Computed values

At the ωB97M-V//ωB97X-D3(BJ) level, the gas-phase formation of Sn(CH3)I3 and CH4 from Sn(CH3)2I2 and HI by protonolysis shows an enthalpy of reaction at 298 K of -111.5 kJ mol⁻¹, a Gibbs free energy change for the reaction at 100 °C and 1 bar of -104.0 kJ mol⁻¹, a Gibbs free energy change for the reaction at 200 °C and 1 bar of -101.5 kJ mol⁻¹, a Gibbs free energy change for the reaction at 300 °C and 1 bar of -98.8 kJ mol⁻¹ and a Gibbs free energy change for the reaction at 400 °C and 1 bar of -95.8 kJ mol⁻¹.
According to ωB97M-V//ωB97X-D3(BJ), the gas-phase protolysis SiHI2N(CH3)2 + HI → SiI3N(CH3)2 + H2 has an enthalpy of reaction at 298 K of -59.6 kJ mol⁻¹, a Gibbs free energy change for the reaction at 100 °C and 1 bar of -45.5 kJ mol⁻¹, a Gibbs free energy change for the reaction at 200 °C and 1 bar of -41.6 kJ mol⁻¹, a Gibbs free energy change for the reaction at 300 °C and 1 bar of -37.8 kJ mol⁻¹ and a Gibbs free energy change for the reaction at 400 °C and 1 bar of -34.2 kJ mol⁻¹.
According to ωB97M-V//ωB97X-D3(BJ), the gas-phase ligand exchange RhF6 + Ga(CH3)3 → Rh(CH3)F5 + Ga(CH3)2F (remark: not checked against measurements; a species has a lower, rearranged form; a species is a high-lying quartet, not what would really form) has an enthalpy of reaction at 298 K of -220.6 kJ mol⁻¹, a Gibbs free energy change for the reaction at 100 °C and 1 bar of -236.4 kJ mol⁻¹, a Gibbs free energy change for the reaction at 200 °C and 1 bar of -240.8 kJ mol⁻¹, a Gibbs free energy change for the reaction at 300 °C and 1 bar of -245.3 kJ mol⁻¹ and a Gibbs free energy change for the reaction at 400 °C and 1 bar of -249.8 kJ mol⁻¹.
At the PBE0-D3(BJ)//ωB97X-D3(BJ) level, the gas-phase insertion TaF5 + SiHCl → Ta(SiHClF)F4 (remark: the same calculation in ωB97M-V missed its lab check on transition metals' reaction enthalpies) shows an enthalpy of reaction at 298 K of -154.7 kJ mol⁻¹.
According to PW6B95-D3(BJ)//ωB97X-D3(BJ), the gas-phase formation of SiHCl2CH3 and CH4 from SiHCl(CH3)2 and HCl by protonolysis has an enthalpy of reaction at 298 K of -98.1 kJ mol⁻¹.
According to PW6B95-D3(BJ)//ωB97X-D3(BJ), the gas-phase oxidative addition IrCl3 + CH3OH → IrH(CH3O)Cl3 (remark: the same calculation in ωB97M-V missed its lab check on transition metals' reaction enthalpies; strong spin-orbit coupling is left out) has an enthalpy of reaction at 298 K of -25.7 kJ mol⁻¹.
At the ωB97M-V//ωB97X-D3(BJ) level, the gas-phase protolysis Co(acac)2 + CH3CH(CH3)OH → Co(CH3CH(CH3)O)(acac) + Hacac (Hacac: acetylacetone (enol), acac: acetylacetonate) (remark: this method missed its lab check on transition metals' reaction enthalpies) shows an enthalpy of reaction at 298 K of 118.0 kJ mol⁻¹, a Gibbs free energy change for the reaction at 100 °C and 1 bar of 106.2 kJ mol⁻¹, a Gibbs free energy change for the reaction at 200 °C and 1 bar of 103.5 kJ mol⁻¹, a Gibbs free energy change for the reaction at 300 °C and 1 bar of 100.8 kJ mol⁻¹ and a Gibbs free energy change for the reaction at 400 °C and 1 bar of 98.3 kJ mol⁻¹.
According to PBE0-D3(BJ)//ωB97X-D3(BJ), the gas-phase formation of W(NH2)2Br3 and HBr from W(NH2)Br4 and NH3 by protonolysis (remark: the same calculation in ωB97M-V missed its lab check on transition metals' reaction enthalpies; strong spin-orbit coupling is left out) has an enthalpy of reaction at 298 K of 20.2 kJ mol⁻¹.
According to r2SCAN-D4//ωB97X-D3(BJ), the ligand-exchange pathway from Al(CH3)2Cl + TiCl4 to Al(CH3)Cl2 + Ti(CH3)Cl3 in the gas phase (remark: not checked against measurements) has an enthalpy of reaction at 298 K of 6.4 kJ mol⁻¹.
At the PW6B95-D3(BJ)//ωB97X-D3(BJ) level, the gas-phase protolysis Al(CH3O)F2 + CH3OH → Al(CH3O)2F + HF shows an enthalpy of reaction at 298 K of 45.1 kJ mol⁻¹.
At the r2SCAN-D4//ωB97X-D3(BJ) level, the gas-phase protolysis Hf(N(CH3)2)4 + CH3CH(CH3)OH → Hf(CH3CH(CH3)O)(N(CH3)2)3 + HN(CH3)2 (remark: the same calculation in ωB97M-V missed its lab check on transition metals' reaction enthalpies) shows an enthalpy of reaction at 298 K of -76.1 kJ mol⁻¹.
At the CCSD(T)//ωB97X-D3(BJ) level, the ligand-exchange pathway from SiHCl3 + SiF4 to SiCl3F + SiHF3 in the gas phase (remark: not checked against measurements) shows an enthalpy of reaction at 298 K of 6.8 kJ mol⁻¹.
According to PW6B95-D3(BJ)//ωB97X-D3(BJ), the gas-phase formation of SiBr(NH2)3 and HBr from SiBr2(NH2)2 and NH3 by protonolysis has an enthalpy of reaction at 298 K of 28.0 kJ mol⁻¹.
At the r2SCAN-D4//ωB97X-D3(BJ) level, the addition reaction OsO4 + HI → OsO3(OH)I in the gas phase (remark: not checked against measurements) shows an enthalpy of reaction at 298 K of 37.4 kJ mol⁻¹.
At the PW6B95-D3(BJ)//ωB97X-D3(BJ) level, the gas-phase formation of Ta(CH3O)2(CH3)3 and HCl from Ta(CH3O)(CH3)3Cl and CH3OH by protonolysis (remark: the same calculation in ωB97M-V missed its lab check on transition metals' reaction enthalpies) shows an enthalpy of reaction at 298 K of 5.2 kJ mol⁻¹.
According to r2SCAN-D4//ωB97X-D3(BJ), the oxidative addition RuCl2(CO)2(g) + CH3CH2I(g) → Ru(C2H5)Cl2I(CO)2(g) (remark: the same calculation in ωB97M-V missed its lab check on transition metals' reaction enthalpies; a species has a lower, rearranged form) has an enthalpy of reaction at 298 K of -5.6 kJ mol⁻¹.
At the r2SCAN-D4//ωB97X-D3(BJ) level, the gas-phase protolysis Ti(CH3)2Cp2 + HCOOH → Ti(HCOO)(CH3)2Cp + CpH (remark: the same calculation in ωB97M-V missed its lab check on transition metals' reaction enthalpies) shows an enthalpy of reaction at 298 K of -11.9 kJ mol⁻¹.
According to PW6B95-D3(BJ)//ωB97X-D3(BJ), the gas-phase ligand exchange Pt(CH3)3Cp + SiH3N(CH3)2 → Pt(N(CH3)2)(CH3)2Cp + SiH3CH3 (remark: not checked against measurements) has an enthalpy of reaction at 298 K of 69.3 kJ mol⁻¹.
According to ωB97M-V//ωB97X-D3(BJ), the gas-phase protolysis MoH2(EtCp)2 + HI → MoH(EtCp)2I + H2 (remark: this method missed its lab check on transition metals' reaction enthalpies) has an enthalpy of reaction at 298 K of -80.4 kJ mol⁻¹, a Gibbs free energy change for the reaction at 100 °C and 1 bar of -67.3 kJ mol⁻¹, a Gibbs free energy change for the reaction at 200 °C and 1 bar of -63.7 kJ mol⁻¹, a Gibbs free energy change for the reaction at 300 °C and 1 bar of -60.3 kJ mol⁻¹ and a Gibbs free energy change for the reaction at 400 °C and 1 bar of -57.0 kJ mol⁻¹.
According to r2SCAN-D4//ωB97X-D3(BJ), the gas-phase oxidative addition MoHCp(CO)2 + N2H4 → MoH(NH2)2Cp(CO)2 (remark: the same calculation in ωB97M-V missed its lab check on transition metals' reaction enthalpies) has an enthalpy of reaction at 298 K of -169.5 kJ mol⁻¹.
According to r2SCAN+rVV10//PBE0-D3(BJ), the gas-phase reaction Zn(C2H5)2 → ZnH(C2H5) + C2H4 (remark: the same calculation in ωB97M-V missed its lab check) has a reaction enthalpy at 298 K of 110.1 kJ mol⁻¹.
At the r2SCAN-D4//ωB97X-D3(BJ) level, the gas-phase protolysis TaH3Cp2 + CH3C(O)OH → TaH2(CH3C(O)O)Cp2 + H2 (remark: the same calculation in ωB97M-V missed its lab check on transition metals' reaction enthalpies) shows an enthalpy of reaction at 298 K of -52.4 kJ mol⁻¹.
At the r2SCAN-D4//PBE0-D3(BJ) level, the gas-phase reaction CH3C(CH3)NCHCH2 → CH3C(CH3)N + CH2CH (remark: not checked against measurements) shows a reaction enthalpy at 298 K of 342.0 kJ mol⁻¹.
At the ωB97M-V//ωB97X-D3(BJ) level, the ligand-exchange pathway from TaHBr4 + AlH3 to TaH2Br3 + AlH2Br in the gas phase (remark: not checked against measurements) shows an enthalpy of reaction at 298 K of -23.9 kJ mol⁻¹, a Gibbs free energy change for the reaction at 100 °C and 1 bar of -31.7 kJ mol⁻¹, a Gibbs free energy change for the reaction at 200 °C and 1 bar of -34.2 kJ mol⁻¹, a Gibbs free energy change for the reaction at 300 °C and 1 bar of -36.6 kJ mol⁻¹ and a Gibbs free energy change for the reaction at 400 °C and 1 bar of -39.2 kJ mol⁻¹.
At the ωB97M-V//ωB97X-D3(BJ) level, the gas-phase formation of Rh(NH2)2F4 and HF from Rh(NH2)F5 and NH3 by protonolysis (remark: this method missed its lab check on transition metals' reaction enthalpies; spin-contaminated) shows an enthalpy of reaction at 298 K of -143.2 kJ mol⁻¹, a Gibbs free energy change for the reaction at 100 °C and 1 bar of -141.2 kJ mol⁻¹, a Gibbs free energy change for the reaction at 200 °C and 1 bar of -141.2 kJ mol⁻¹, a Gibbs free energy change for the reaction at 300 °C and 1 bar of -141.4 kJ mol⁻¹ and a Gibbs free energy change for the reaction at 400 °C and 1 bar of -141.9 kJ mol⁻¹.
At the ωB97M-V//ωB97X-D3(BJ) level, the gas-phase ligand exchange WH(O)2Cl + BH3 → WH2(O)2 + BH2Cl (remark: not checked against measurements) shows an enthalpy of reaction at 298 K of 50.1 kJ mol⁻¹, a Gibbs free energy change for the reaction at 100 °C and 1 bar of 47.6 kJ mol⁻¹, a Gibbs free energy change for the reaction at 200 °C and 1 bar of 47.0 kJ mol⁻¹, a Gibbs free energy change for the reaction at 300 °C and 1 bar of 46.5 kJ mol⁻¹ and a Gibbs free energy change for the reaction at 400 °C and 1 bar of 46.0 kJ mol⁻¹.
At the PBE0-D3(BJ)//ωB97X-D3(BJ) level, the gas-phase ligand exchange Rh(acac)(cod) + AlH(CH3)2 → RhH(cod) + Al(acac)(CH3)2 (acac: acetylacetonate, cod: 1,5-cyclooctadiene) (remark: not checked against measurements) shows an enthalpy of reaction at 298 K of -80.7 kJ mol⁻¹.
At the CCSD(T)//ωB97X-D3(BJ) level, the ligand-exchange pathway from AlH2F + SiH4 to AlH3 + SiH3F in the gas phase (remark: not checked against measurements) shows an enthalpy of reaction at 298 K of 65.8 kJ mol⁻¹.
At the PW6B95-D3(BJ)//ωB97X-D3(BJ) level, the gas-phase oxidative addition CoH(PF3)3 + SiH4 → CoH2(SiH3)(PF3)3 (remark: the same calculation in ωB97M-V missed its lab check on transition metals' reaction enthalpies) shows an enthalpy of reaction at 298 K of -103.7 kJ mol⁻¹.
At the r2SCAN-D4//ωB97X-D3(BJ) level, the gas-phase protolysis Ir(acac)3 + HI → Ir(acac)2I + Hacac (Hacac: acetylacetone (enol), acac: acetylacetonate) (remark: the same calculation in ωB97M-V missed its lab check on transition metals' reaction enthalpies) shows an enthalpy of reaction at 298 K of 62.2 kJ mol⁻¹.
According to CCSD(T)//ωB97X-D3(BJ), the silylation channel of the gas-phase RuCl4 + SiHCl3 reaction leading to Ru(SiCl3)Cl3 + HCl (remark: not checked against measurements; a ground state's spin is unsure) has an enthalpy of reaction at 298 K of -63.3 kJ mol⁻¹.
According to PBE0-D3(BJ)//ωB97X-D3(BJ), the gas-phase oxidative addition NbCp(CO)3 + NH3 → NbH(NH2)Cp(CO)3 (remark: the same calculation in ωB97M-V missed its lab check on transition metals' reaction enthalpies) has an enthalpy of reaction at 298 K of -19.8 kJ mol⁻¹.